Simulation summary

Crystal, Space group, System, Functional, Result
Nb2WTiO8, Cmmm, -, optB86b-vdW, DOS within ~0.4 eV of EF 0.483 states/eV per atom
MnAu7, I4/mmm, -, DFT-HSE06, DOS within ~0.4 eV of EF 0.261 states/eV per atom; maximum site-projected spin moment 4.618 μB
Ni2Ge3Si, Aem2, 6 GPa, DFT-r2SCAN, DOS within ~0.4 eV of EF 0.325 states/eV per atom
AgTlS2, Amm2, -, DFT-PBEsol, DOS within ~0.4 eV of EF 0.303 states/eV per atom
ZrMoSn2S8, C2/m, -2.4% axial strain in the [100] direction, AM05, DOS within ~0.4 eV of EF 0.451 states/eV per atom
TiSn2TaSe3S5, Pm, -, r²SCAN+D3(BJ), DOS within ~0.4 eV of EF 0.233 states/eV per atom
C20H12N4NiS8, P-1, 4 GPa, r²SCAN+D3(BJ), DOS within ~0.4 eV of EF 0.090 states/eV per atom; electron spin polarization in an energy window around EF -11.93 %; maximum site-projected spin moment 0.234 μB
Sc3As2Se, P63/mmc, -, DFT-PBEsol, DOS within ~0.4 eV of EF 0.310 states/eV per atom
Sc8Au6InGa, C2/m, -, DFT-PBEsol, DOS within ~0.4 eV of EF 0.839 states/eV per atom
TaW3Mo4Ru4Pt4, Immm, -, MVS, DOS within ~0.4 eV of EF 0.614 states/eV per atom
HfSnSe2Te2, P3m1, 1.5 GPa, HSE06+D3(BJ), DOS within ~0.4 eV of EF 0.133 states/eV per atom
Ta8Nb2Ni, C2/m, -, DFT-r2SCAN, DOS within ~0.4 eV of EF 1.031 states/eV per atom